Computed values

With PET-OMat, anharmonic (SCPH), on a structure that the potential relaxed and DFT didn't, we obtain for LiLaBe4C4 (space group P4/mmm) (temperature: 300) a lowest static phonon frequency in the supercell at 300 K (SCPH, machine-learned potential) of -7 cm-1, a lowest static phonon frequency among unit-cell-doubling modes at 300 K from SCPH using a machine-learning interatomic potential of -7 cm-1, an anharmonicity metric σA (MLFF-based SCPH, T = 300 K) of 0.30, a F_vib(300 K, SCPH, MLIP) of 70.3 meV atom⁻¹ and a minimum T with no imaginary phonon modes (SCPH + MLIP) of 380 K.
With PET-OMAD, anharmonic (SCPH) (on a structure that the potential relaxed and DFT didn't), we obtain for RbBiTe2 (space group R-3m) (temperature: 300) a lowest static phonon frequency in the supercell at 300 K (SCPH, machine-learned potential) of 21 cm-1, a lowest static phonon frequency among unit-cell-doubling modes at 300 K from SCPH using a machine-learning interatomic potential of 21 cm-1, a static ω(Γ) of the lowest optical mode, if IR-active, at T = 300 K (SCPH, MLIP) of 51 cm-1, an anharmonicity metric σA (MLFF-based SCPH, T = 300 K) of 0.31, a F_vib(300 K, SCPH, MLIP) of -84.8 meV atom⁻¹ and a minimum T with no imaginary phonon modes (SCPH + MLIP) of 0.0 K.